DFT results

Within PW6B95-D3(BJ)//ωB97X-D3(BJ), the reactant complex of the gas-phase ligand exchange Ir(EtCp)(cod) + AlH3 → IrH(cod) + AlH2(EtCp) (singlet; cod: 1,5-cyclooctadiene) (remark: not checked against measurements) is found to have an enthalpy at 298 K relative to the separated reactants of -73.2 kJ/mol. the product complex of the gas-phase ligand exchange Al(C2H5)2(CH3) + Zn(C2H5)2 → Al(C2H5)3 + Zn(C2H5)(CH3) (singlet) was studied in ωB97M-V//ωB97X-D3(BJ) (remark: not checked against measurements), where its enthalpy at 298 K relative to the separated reactants equals -50.2 kJ/mol. the reactant complex of the gas-phase abstraction Ti(CH3CH(CH3)O)4 + H → Ti(CH3CH(CH3)O)3(CH3C(CH3)O) + H2 (doublet) was studied in ωB97M-V//ωB97X-D3(BJ) (remark: not checked against measurements), where its enthalpy at 298 K relative to the separated reactants equals 0.8 kJ/mol. the reactant complex of the gas-phase protolysis Si(CH3)2(N(CH3)2)(OH) + H2O → Si(CH3)(N(CH3)2)(OH)2 + CH4 (2S+1 = 1) was studied in r2SCAN-D4//ωB97X-D3(BJ) (remark: not checked against measurements), where its enthalpy at 298 K relative to the separated reactants equals -35.4 kJ/mol.